Crystal  Space group  System  Functional  Remark  IP [eV]  expt.
La$_2$SO$_6$  C2/c, #15  (001)-oriented surface, 7.9 Å film  GGA-PBEsol  -  4.96  -
gallium(II) telluride (GaTe)  R3m, #160  sheet, 3 layers  HSE06@PBE  doubtful  4.98  GaTe (C2/m): ionisation energy = 4.95 eV
lanthanum yttriate (LaYO$_3$)  P3m1, #156  (11$\bar{2}$0)-oriented surface, 3.8 Å film  GGA-PBEsol  -  4.43  -
Sc$_3$GaN$_4$  I4/mmm, #139  (100)-oriented surface, 11.2 Å film  GGA-PBE  -  3.86  -